{"formula": "transfer of a (CH3)3CN ligand from adsorbed Mo((CH3)3CN)2(N(CH3)2)2 to the Mo(321) surface, giving Mo((CH3)3CN)(N(CH3)2)2* + (CH3)3CN*, with 7.8 H atoms per nm² already adsorbed", "case": "1.67 nm² cell", "xc": "harmonic transition-state theory on optB88-vdW//rev-vdW-DF2", "remark": "the same calculation in rev-vdW-DF2 missed its lab check on clean surfaces' barriers; may be too fast, as any rise to the separated fragments isn't counted", "log10(kf/s⁻¹) at 200 °C": 11.3, "log10(kf/s⁻¹) at 300 °C": 11.6, "log10(kf/s⁻¹) at 400 °C": 11.9, "base-10 logarithm of the reaction probability per incident gas molecule at 300 °C, if not blocked by the layer": 0.0}
{"formula": "I atom transfer from adsorbed SiI4 to the Si-terminated Mo5Si3(110) surface, leaving SiI3*", "xc": "harmonic transition-state theory on rev-vdW-DF2", "remark": "this method missed its lab check on barriers; the barrier may be too low, as DFT didn't follow the whole path; it probably has a faster way to split", "log10(kf/s⁻¹) at 200 °C": 9.8, "log10(kf/s⁻¹) at 300 °C": 10.3, "log10(kf/s⁻¹) at 400 °C": 10.7, "log₁₀(k_−1/s⁻¹), reverse step, per site with θ = 1 for each reacting adsorbate, T = 300 °C": 5.0, "log10 of the reaction probability per gas-surface collision at 300 °C": 0.0}
{"formula": "gaseous ZnHCl", "case": "name: chlorohydridozinc", "xc": "binary-encounter-Bethe (BEB) theory on G0W0 levels//ωB97X-D3(BJ)", "remark": "not checked against measurements", "Maxwellian-averaged ionization rate coefficient at an electron temperature of 2 eV [m³/s]": 1.3e-16, "Maxwellian-averaged ionization rate coefficient at an electron temperature of 3 eV [m³/s]": 1.3e-15, "Maxwellian-averaged ionization rate coefficient at an electron temperature of 5 eV [m³/s]": 8.9e-15, "Maxwellian-averaged ionization rate coefficient at an electron temperature of 10 eV [m³/s]": 4.8e-14}
{"formula": "monoclinic ZrO2", "sg": "P21/c", "case": "Cl on O's site next to Y on Zr's site, charge -1, spin 1/2, on the O site with 3 Zr at a mean 2.09 Å, about C1 symmetry, nucleus: Zr with 6 O at 2.09 to 2.29 Å and 1 Cl at 2.46 Å, with the most spin", "xc": "r2SCAN on HSE06 geometries", "remark": "not checked against measurements", "quadrupolar coupling constant of ⁹¹Zr [MHz]": -26.5}
{"formula": "reaction Ni(iPr-amd)2* → Ni(iPr-amd)* + iPr-amd* on Ni/Si-terminated NiSi(111) precovered with 2.6 Si per nm²", "case": "1.54 nm² cell, iPr-amd: N,N'-diisopropylacetamidinate", "xc": "harmonic transition-state theory on rev-vdW-DF2", "remark": "this method missed its lab check on clean surfaces' barriers; the surface itself rearranges; the layer rearranges into a higher form than its reference, and a lower one may exist; the path may rise further; only an estimate, as no saddle converged; may be too fast, as any rise to the separated fragments isn't counted", "log10(kf/s⁻¹) at 200 °C": -3.4, "log10(kf/s⁻¹) at 300 °C": -0.4, "log10(kf/s⁻¹) at 400 °C": 1.7}
{"formula": "amorphous In-Ga oxide (In:Ga = 2:1)", "case": "O atom (bonded to 3 In and 1 Ga at 2.00 to 2.45 Å), defect-free, quenched sample 3", "xc": "LAK on r2SCAN geometries", "remark": "such values missed their lab check; a learned potential made the glass", "nuclear quadrupole coupling constant C_Q of ¹⁷O [MHz]": 0.99}
{"formula": "a-InZnO (In:Zn = 5:1)", "case": "O atom (bonded to 3 In and 1 Zn; 2.89 Å from the defect) at an O vacancy holding two H (charge +2; as one H on metal and a hydroxyl; the missing O was bonded to 3 In; nearest metals In at 2.0 Å, In at 2.1 Å, In at 2.3 Å, Zn at 3.4 Å and In at 3.6 Å)", "xc": "LAK on r2SCAN geometries", "remark": "such values missed their lab check; a learned potential made the glass", "nuclear quadrupole coupling constant C_Q of ¹⁷O [MHz]": -1.98}
{"formula": "Rh(hfac)(CO)2* → Rh(hfac)(CO)* + CO* on Rh(111) at 7.6 O per nm² precoverage", "case": "1.57 nm² cell, hfac: hexafluoroacetylacetonate", "xc": "harmonic transition-state theory on RPBE//rev-vdW-DF2", "remark": "the layer has a lower arrangement that the search missed; the layer rearranges into a higher form than its reference, and a lower one may exist; the search may have missed a lower arrangement of the layer; may be too fast, as any rise to the separated fragments isn't counted", "base-10 logarithm of the reaction probability per incident gas molecule at 300 °C, if not blocked by the layer": -15.2}
{"formula": "a free-standing (0001) film of 6 cation layers cut from wurtzite (P63mc) AlN", "case": "2×2 cell, with 1 × (F⁻ added on the positive face and H⁺ added on the negative face) per 33 Å² cell, faces named by its polarization as cut", "xc": "HSE06 on r2SCAN+rVV10 geometries", "remark": "not checked against measurements; the film left that phase as it relaxed, and what it became depends on the search", "slab energy in excess of the bulk crystal and free HF at 0 K, divided by the total area of both surfaces [J/m^2]": 1.579, "energy relative to bulk wurtzite (P63mc) and isolated HF at 0 K [meV per cation]": 273.7}
{"formula": "HfF3-NHHf(OH)3 + HF reaction in water (Hf–N cleavage, cluster model of an oxidized Hf nitride surface)", "case": "3 further explicit waters, etchant at 1 mol/L, a path on which the metal first binds the new group", "xc": "LC-ωPBE-D3(BJ)/SMD//B3LYP-D4", "remark": "this method missed its lab check; the metal has fewer neighbors than in many solids, so may react far more easily than its film; the metal may hold too few waters; ωB97M-V's barriers on metals are below measured ones; forms with a further bridge, which can be much lower, were left out", "ΔG‡(25 °C, largest rise from reactants or any earlier minimum) [kJ/mol]": 72.9, "log₁₀(k_TST/s⁻¹) per bond (25 °C, [etchant] = 1 M)": 0.0}
{"formula": "alpha-quartz SiO2", "sg": "P3_221", "case": "C–K defect pair (C_Si–K_i), charge 0, spin 1/2, about C1 symmetry, nucleus: C with 3 O at 1.31 to 1.38 Å and 1 K at 3.04 Å, part of the defect and with the most spin", "xc": "HSE", "¹³C Fermi contact term a [MHz]": 479, "anisotropic ¹³C HFC A_aniso (A∥ = A_iso + 2A_aniso) [MHz]": 69.9, "atomic spin population (Voronoi partitioning) [electrons]": 0.667, "local s-channel spin population (PAW-sphere projection) [electrons]": 0.073, "atomic p spin population ρp (PAW sphere) [electrons]": 0.342}
{"formula": "reaction Ti(N(CH3)2)2Cl2* → Ti(CH3NCH2)(N(CH3)2)Cl2* + H* on Al-terminated Al3Ti(110) precovered with 17.9 Ti per nm²", "case": "1.4 nm² cell", "xc": "rev-vdW-DF2", "remark": "the surface itself rearranges; the program warned about an electronic state; the layer rearranges into a lower form than its reference", "TS C···H distance (bond cleavage) [Å]": 1.55, "abs(ν_imag) at the TS, rigid slab [cm-1]": 1062, "ΔE_ZPE‡ for the forward reaction [eV]": -0.16}
{"formula": "monoclinic HfO2 (-111) surface after fluorination (18.3 × 10¹⁴ F atoms/cm²)", "case": "F atom (bonded to W, and to Hf of the surface) of intact adsorbed WF6, coverage 0.76 per nm²", "xc": "HSE06 ΔSCF on r2SCAN+rVV10 geometries", "remark": "not checked against measurements; the surface is metastable, as it has a lower form; a bond of the surface opens", "F 1s BE shift (reference: F attached to W in WF6 vapor) [eV]": 0.03}
{"formula": "2×1-reconstructed Si(100) surface with each dimer atom capped by a single hydrogen atom", "case": "reaction Si-H* + Al(OiPr)3 → Si-Al(OiPr)2* + iPrOH (ligand exchange on a hydrogen-ended surface), 1.18 nm² cell", "xc": "HSE06-D3(BJ)//r2SCAN+rVV10 with a ωB97M-V cluster correction", "remark": "not checked against measurements; crowded by its periodic images", "transition-state energy above the adsorbed reactants [eV]": 1.11, "relative energy of the TS (separated reactants = 0) [eV]": 0.25, "backward activation energy from the adsorbed product complex [eV]": 0.99}
{"formula": "hydroxylated α-Al2O3(0001), with 15.3 bridging OH per nm²", "case": "band of the bend of OH bonded to two Al and Ti (mixed with the bend of OH bonded to two Al; the 4th highest in wavenumber of 4 such; one mode per cell) at the reacting site after the step O-SiMe3* + TiCl4 → O-TiCl3* + SiMe3Cl (earlier: SiMe3(NMe2) binds at O-H and loses NMe2 as HNMe2), 1.4 nm² cell", "xc": "GGA-PBEsol", "remark": "not checked against measurements; the product may have lower forms", "IR intensity per cell with the field normal to the surface [km/mol]": 20}
{"formula": "amorphous In-Zn oxide (In:Zn = 1:5)", "case": "Zn atom (bonded to 4 O at 1.93 to 2.01 Å) (the lower in coupling of 2 such), defect-free, quenched sample 4", "xc": "r2SCAN with semicore states", "remark": "such values missed their lab check; a learned potential made the glass", "C_Q(⁶⁷Zn) [MHz]": -11.2}
{"formula": "cubic WN", "sg": "Pm-3m", "case": "Cl bound to the N vacancy, Cl next to 4 W and 8 N, including the vacancy's formation, Cl taken from HCl with release of H2, removed N referred to the pure element", "xc": "r2SCAN+rVV10 on rescaled r2SCAN geometries", "remark": "not checked against measurements", "E_sol (no ZPE) [eV]": 3.92, "impurity solution energy after r2SCAN zero-point correction [eV]": 3.93}
{"formula": "MFM capacitor at V = 0 (film: Pca21 ZrO2 (111), both electrodes: Ru (0001))", "case": "10 cation planes thick, hcp Ru strained to fit the film, abrupt single-domain model, polarization counted from cubic fluorite, at the interface that the polarization points away from", "xc": "r2SCAN+rVV10", "remark": "not checked against measurements", "out-of-plane separation Δz between the film's outermost cations and the electrode's terminating plane [Å]": 2.89, "Δz_buckling (first electrode layer) [Å]": 0.15, "areal Bader charge density of the nearer half of the electrode [e/nm²]": 1.35, "mean Bader charge q_Bader of the film's outermost O [e]": -1.25, "largest outward offset of the film's O from its terminal cation layer [Å]": 0.98}
{"formula": "β-Si3N4", "sg": "P6_3/m", "case": "C–Ti defect pair (C_Si–Ti_Si), net spin 1 μB at charge +1 and 0 μB at charge 0, in a metastable form at charge 0", "xc": "DD-r2SCAN", "remark": "such values missed their lab check", "Franck–Condon energy EFC in final charge state +1, from the ground-state geometry of initial charge state 0 [eV]": 0.95, "Huang-Rhys parameter for charge state +1, from the relaxed geometry of charge state 0": 14, "1D effective phonon energy ħΩ, charge +1, +1/0 CCD [meV]": 61, "Franck–Condon energy EFC in final charge state 0, from the ground-state geometry of initial charge state +1 [eV]": 1.01, "Huang-Rhys parameter for charge state 0, from the relaxed geometry of charge state +1": 14, "1D effective phonon energy ħΩ, charge 0, +1/0 CCD [meV]": 66}
{"formula": "4H-SiC", "sg": "P63mc", "case": "O on C's site next to a vacancy of C, on the hexagonal site of C and the quasi-cubic site of C, net spin 1 μB at charge +1 and 0 μB at charge 0", "xc": "DD-r2SCAN", "remark": "such values missed their lab check", "vertical optical emission energy, conduction band to defect, charge +1 before capture [eV]": 1.09, "vertical photoionization energy for electron emission from charge state 0 [eV]": 2.16, "vertical optical emission energy, defect to valence band, charge 0 before capture [eV]": 1.35, "vertical valence-band-to-defect transition energy, initial charge +1 [eV]": 2.41}
{"formula": "reaction CoCl2* + Al* → AlCl* + CoCl* on Al/Co-terminated CoAl(110) precovered with 14.3 Al per nm²", "case": "0.91 nm² cell", "xc": "r2SCAN+rVV10//rev-vdW-DF2", "remark": "the same calculation in rev-vdW-DF2 missed its lab check on clean surfaces' barriers; an adsorbed state may be short-lived; it may split as it lands; the barrier may be too low, as DFT didn't follow the whole path; DFT didn't follow the whole path; the slab's lower magnetic state isn't used", "transition-state energy relative to the separately adsorbed reactants [eV]": 0.24}
{"formula": "cubic GaP", "case": "vacancy–H defect pair (v_Ga–H_i), charge -2, C3v symmetry, local vibrational mode: the highest of 3, mainly a stretch of P-H", "xc": "r²SCAN", "H→D isotope shift of the defect's harmonic vibrational frequency [cm-1]": -657.5, "ν(H)/ν(D) (harmonic, H → D at the defect)": 1.392}
{"formula": "rutile TiO2", "sg": "P42/mnm", "case": "Re on Ti's site, net spin 0 μB at charge +3 and 1 μB at charge +2", "xc": "r²SCAN", "remark": "depends on the cell's size; such energies were too low in their lab check", "vertical photoionization energy for electron emission from charge state +2 [eV]": 1.71}
{"formula": "beta-Ga2O3", "sg": "C2/m", "case": "Mg on Ga's site next to S on O's site, charge +1, on the Ga site with 6 O at 1.94 to 2.07 Å and the O site with 3 Ga at 1.84 to 1.94 Å", "xc": "r²SCAN", "Bader atomic charge at a single O site (distance to defect centre: 2.2 Å) [e]": -1.35, "Bader atomic charge at a single O site (distance to defect centre: 2.3 Å) [e]": -1.34, "Bader atomic charge at a single O site (distance to defect centre: 2.4 Å) [e]": -1.35, "Bader atomic charge at a single O site (distance to defect centre: 2.5 Å) [e]": -1.34, "Bader atomic charge at a single Ga site (distance to defect centre: 2.6 Å) [e]": 1.92, "Bader atomic charge at a single Ga site (distance to defect centre: 2.9 Å) [e]": 1.79}
{"formula": "Si2Cl6 adsorbed on Si-terminated IrSi(011) (axes b < a < c) carrying 7.6 preadsorbed Cl per nm²", "case": "1.57 nm² cell", "xc": "r2SCAN+rVV10//rev-vdW-DF2", "remark": "the same calculation in rev-vdW-DF2 missed its lab check on clean surfaces", "binding energy to the surface (negative if bound) [eV]": -0.45, "adsorption energy penalty vs. the clean surface (positive = weaker binding) [eV]": 0.21}
{"formula": "a-InGaO (In:Ga = 3:1)", "case": "O atom (bonded to 3 In at 2.14 to 2.28 Å), defect-free, quenched sample 6", "xc": "LAK on r2SCAN geometries", "remark": "such values missed their lab check; a learned potential made the glass; the sign means little, as η is near 1", "nuclear quadrupole coupling constant C_Q of ¹⁷O [MHz]": -3.06}
{"formula": "product complex (PC) for the ligand exchange MoH3Cl2(g) + SiH4(g) → MoH4Cl(g) + SiH3Cl(g)", "case": "doublet", "xc": "r2SCAN-D4//ωB97X-D3(BJ)", "remark": "not checked against measurements", "298 K enthalpy referenced to the isolated reactants [kJ/mol]": -11.6}
{"formula": "bixbyite In2O3", "case": "F at an interstitial site, with the pure elements as reservoirs", "xc": "rev-vdW-DF2 with HSE06 band edges", "remark": "a lower state may be missing; the guest may have taken a host atom's site; not checked against measurements", "thermodynamically stable charge state at EF = E_VBM + Eg/2 [e]": 1}
{"formula": "t-phase HfO2 (space group P42/nmc) with 6.25 cation% Ti", "case": "clamped to the polar phase's (111) plane at -2% biaxial strain, in its own lowest orientation, one quasi-random Hf30Ti2O64 cell", "xc": "r2SCAN+rVV10", "remark": "this method missed its lab check; the tetragonal cell is distorted, and is tetragonal only on average", "energy relative to the polar orthorhombic Pca2_1 film [meV per formula unit]": 24.1}
{"formula": "tetragonal Mo2N", "sg": "I4_1/amd", "case": "Re substituting for Mo", "xc": "PBEsol on r2SCAN geometries", "remark": "not checked against measurements; the host's order may not be its lowest; the perfect host can distort, which makes this less sure; may not be converged with the cell's size", "dissolution energy of Re with elemental bulk Re and Mo as reference states [eV]": 0.74}
{"formula": "decomposition of surface-bound CH3C(C)OH to surface-bound CH2C(C)OH and hydrogen adatom on Ir(100)", "xc": "harmonic transition-state theory on rev-vdW-DF2", "remark": "this method missed its lab check on barriers", "log10(kf/s⁻¹) at 200 °C": 3.1, "log10(kf/s⁻¹) at 300 °C": 4.6, "log10(kf/s⁻¹) at 400 °C": 5.7, "log₁₀(k_−1/s⁻¹), reverse step, per site with θ = 1 for each reacting adsorbate, T = 300 °C": 5.0}
{"formula": "wurtzite AlN with Zn on 16.7% of the cation sites and Ti on 16.7% of the cation sites", "case": "(0001) film at +2% biaxial strain, one quasi-random Al32Zn8Ti8N48 cell, uniform polarization reversal through the layered hexagonal structure", "xc": "r2SCAN+rVV10", "remark": "not checked against measurements", "switching barrier Eb [meV per formula unit]": 199.2, "ΔE between final and initial polarization states, E_final − E_initial, with dopants kept on their original sites [meV per formula unit]": -2.5, "spontaneous polarisation along c, taken as half the switched charge [μC/cm²]": 118.5}